First-principles data

Formula  Space group  Method  Result
Sc₅Rh₄Al  P4/mmm, no. 123  DFT (r2SCAN)  absorptive part of the interband relative permittivity at 0.5 eV 85; absorptive part of the interband relative permittivity at 0.75 eV 54; absorptive part of the interband relative permittivity at 1 eV 42; absorptive part of the interband relative permittivity at 1.25 eV 24; absorptive part of the interband relative permittivity at 1.5 eV 21; absorptive part of the interband relative permittivity at 2 eV 12
Ba2Ca(BO3)2  R-3m  DFT (r2SCAN)  modulus of the calcium nuclear quadrupole coupling e²Qq/h 1.24 MHz; highest Ca NQR frequency 0.267 MHz; principal EFG component V_zz at the B site 2.69 ×10²¹ V/m²; asymmetry parameter of the electric field gradient at B 0.00; modulus of the boron nuclear quadrupole coupling e²Qq/h 2.64 MHz; highest B NQR frequency 1.32 MHz
CoZnSn  Cmcm  DFT (r2SCAN)  maximum ρλ over the transport axes 59.9 ×10⁻¹⁶ Ω m²
AgAuSn₂Se₄  Fmm2, no. 42  r²SCAN+rVV10  absorptive part of the interband relative permittivity at 0.5 eV 3.1; absorptive part of the interband relative permittivity at 0.75 eV 3.0; absorptive part of the interband relative permittivity at 1 eV 4.5; absorptive part of the interband relative permittivity at 1.25 eV 6.6; absorptive part of the interband relative permittivity at 1.5 eV 5.0; absorptive part of the interband relative permittivity at 2 eV 4.4
Hf₂FePdBi₂  I4̄2d, no. 122  DFT (r2SCAN)  formation enthalpy -0.29 eV per atom
Sc2NiAl  P4/mmm  DFT (r2SCAN)  absorptive part of the interband relative permittivity at 0.5 eV 49; absorptive part of the interband relative permittivity at 0.75 eV 41; absorptive part of the interband relative permittivity at 1 eV 32; absorptive part of the interband relative permittivity at 1.25 eV 19; absorptive part of the interband relative permittivity at 1.5 eV 15; absorptive part of the interband relative permittivity at 2 eV 17
Cs₃Ce₂AcSe₆  C2/m, no. 12  r²SCAN+rVV10  conduction-band density-of-states effective mass 7.6 m_e; 300 K effective density of conduction-band states N_C 5.2e+20 cm⁻³; CB1–CB2 separation within the CBM spin channel 0.00 eV; hole DOS mass m_dh 30 m_e; valence-band effective DOS at 300 K 4e+21 cm⁻³; ΔE to next VB (same spin) 1.54 eV
La₂Ag₃ZnSn₄  P4̄m2, no. 115  DFT (r2SCAN)  mean ε2 over 800–2500 nm (interband only, no Drude term) 26
Rb2NaGaCl6  P-3m1  r²SCAN+rVV10  hole effective mass m_h* in the (001) plane 1.9 m_e; hole effective mass along c 9.5 m_e
HfVO₄F  C2/m, no. 12  DFT (r2SCAN)  mean Hf Bader volume 9.6 Å³; mean V Bader volume 7.6 Å³; mean O Bader volume 14.7 Å³; mean F Bader volume 14.1 Å³
Y₂PoS₂  P3̄m1, no. 164  hybrid DFT (HSE06)  computed E_g 2.15 eV
Li5Co3O8  P1  r²SCAN+U shifted to the HSE06 gap  computed optical absorption onset relative to E_g 0.04 eV; direct absorption onset at α = 10 μm⁻¹ 2.56 eV; direct optical absorption coefficient α at λ = 589 nm 0.00 per μm; theoretical maximum power conversion efficiency of a 0.5 μm thick solar cell from direct absorption 11.6 %
Ba₂Zn₄Ga₃Sn  P4̄m2, no. 115  DFT (r2SCAN)  L* value 78; CIELAB a* 0.00; CIE b* -2; chroma (C*_ab) 2
Re₆RhPt  P6̄m2, no. 187  DFT (r2SCAN)  absorptive part of the interband relative permittivity at 3 eV 37; absorptive part of the interband relative permittivity at 5 eV 18
LiCe₂Cl₆  P2₁/c, no. 14  r²SCAN+U  volume magnetization μ_0M 0.16 T; spin polarisation at the Fermi level 100 %
YMg3Pt2  C2/m  DFT (r2SCAN)  nearest-neighbour Mg–Pt distance 2.64 angstrom; nearest-neighbour Y–Pt distance 2.91 angstrom
Cs₂CaZnF₆  P3̄m1, no. 164  DFT (r2SCAN)  m_n* parallel to the (001) plane 0.56 m_e; electron effective mass along the c axis 0.50 m_e
Ba₂Pd₄SnSb₃  P4̄m2, no. 115  DFT (r2SCAN)  bare Drude plasma energy 4.21 eV; lowest bare plasma energy over all polarisations 2.54 eV; lowest plasmon energy ħω_pl 11.91 eV; plasmonic FOM (−Re ε/Im ε) at 633 nm 0.80; solar energy absorption of an opaque layer 42 %; visible light transmittance of a 10 nm film 57 %
Mg2IrAu  I4/mmm  DFT (r2SCAN)  G 59.1 GPa; Young's modulus 154 GPa; lateral contraction ratio ν 0.30; crystal density 11.5 g cm⁻³; B 128 GPa; universal elastic anisotropy index 1.3
TlCdVO₄  P2₁/m, no. 11  r²SCAN+rVV10 shifted to the HSE06 gap  direct absorption onset at α = 1 μm⁻¹ 4.31 eV; computed optical absorption onset relative to E_g 0.33 eV; direct absorption onset at α = 10 μm⁻¹ 4.48 eV; direct optical absorption coefficient α at λ = 589 nm 0.00 per μm; theoretical maximum power conversion efficiency of a 0.5 μm thick solar cell from direct absorption 0.0 %
CaMnF₄  P4/nbm, no. 125  r²SCAN+U  formation energy relative to the convex hull 13 meV atom⁻¹; crystal density 3.69 g cm⁻³
Ti₆CoZn  I4/mmm, no. 139  DFT (r2SCAN)  principal EFG component V_zz at the Co site -1.72 ×10²¹ V/m²; asymmetry parameter of the electric field gradient at Co 0.02; modulus of the cobalt nuclear quadrupole coupling e²Qq/h 17.5 MHz; highest Co NQR frequency 3.74 MHz; principal EFG component V_zz at the Zn site -1.25 ×10²¹ V/m²; asymmetry parameter of the electric field gradient at Zn 0.02
C10H10Br2Cl4CuN2  P-1  r²SCAN+rVV10  volume magnetization μ_0M 0.030 T
LaMgCuGa  F-43m  DFT (r2SCAN)  mean ε2 over 800–2500 nm (interband only, no Drude term) 21
Na4RaBr6  Cmcm  r²SCAN+rVV10  mean Na Bader volume 9.6 Å³; mean Ra Bader volume 30.9 Å³; mean Br Bader volume 41.5 Å³
In6Al7  R-3m  DFT (r2SCAN)  formation enthalpy 0.14 eV per atom
Sr₂Y₂Ge₂O  I4/mmm, no. 139  DFT (r2SCAN)  ħω_p 0.93 eV; √⟨v_F²⟩ 3.26 ×10⁵ m/s; ρ·λ 215 ×10⁻¹⁶ Ω m²; smallest principal plasma frequency 0.49 eV; max. plasma freq. 1.08 eV; product of resistivity and electron mean free path along the most favourable axis 171 ×10⁻¹⁶ Ω m²
Rb₂Y₂SnS₆  C2/m, no. 12  r²SCAN+rVV10  formation enthalpy -1.70 eV per atom
InCrF3  C2/m  r²SCAN+U+rVV10  modulus of the chromium nuclear quadrupole coupling e²Qq/h 25.2 MHz; highest Cr NQR frequency 13.4 MHz
Nb₂MnIn  P4/mmm, no. 123  DFT (r2SCAN)  formation enthalpy 0.02 eV per atom
C6H6N2O5  P-1  r²SCAN+rVV10  hole eff. mass (20° from [11̄1]) 24 m_e
Ta₄GeSiC₂  P6̄m2, no. 187  DFT (r2SCAN)  mean Ta Bader volume 12.8 Å³; mean Ge Bader volume 19.2 Å³; mean Si Bader volume 18.1 Å³; mean C Bader volume 11.4 Å³